Task: estimate the r2SCAN+U result for monoclinic Li2Ni(CO3)2 (space group P2_1/c, #14).
Answer: electrons per atom (filled shells, Ni 3d) 8.2, band centre from the valence band top (filled shells, Ni 3d) -2.62 eV, electrons per atom (filled shells, C 2p) 1.4, band centre from the valence band top (filled shells, C 2p) -6.60 eV, electrons per atom (filled shells, O 2p) 4.8 and band centre from the valence band top (filled shells, O 2p) -3.74 eV

Q: What does r2SCAN give for tetragonal Cu2SbSe4 (space group P-42m, #111)?
A: The electrons per atom (filled shells, Cu 3d) is 9.6, the band centre from the Fermi level (filled shells, Cu 3d) is -2.26 eV, the electrons per atom (filled shells, Sb 5s) is 1.5, the band centre from the Fermi level (filled shells, Sb 5s) is -10.42 eV, the electrons per atom (filled shells, Sb 5p) is 2.6 and the electrons per atom (filled shells, Se 4p) is 4.6.